First-principles data

Q: What does r2SCAN+rVV10 give for ZnKSbS₃ (No. 11)?
A: The ⟨q_Bader⟩(K) is 0.83 e, the ⟨q_Bader⟩(Zn) is 0.91 e, the ⟨q_Bader⟩(Sb) is 1.30 e and the ⟨q_Bader⟩(S) is -1.01 e.

Task: estimate the r2SCAN+rVV10 result for C₂₄H₃₂N₆O₂S₄ (No. 2).
Answer: ⟨q_Bader⟩(C) 0.21 e, ⟨q_Bader⟩(H) 0.09 e, ⟨q_Bader⟩(O) -1.26 e, ⟨q_Bader⟩(N) -0.98 e and ⟨q_Bader⟩(S) 0.11 e